DFT results

[HSE06 ΔSCF on r2SCAN geometries] amorphous indium-zinc oxide (1:2 In:Zn), In atom (neighbours O at 2.05, 2.12, 2.13, 2.15 and 2.17 Å; nearest metal Zn at 2.91 Å), defect-free, quenched sample 1 (remark: not checked against measurements; a learned potential made the glass): core-level In 3d binding-energy shift (relative to its element's mean in the defect-free film) = -0.10 eV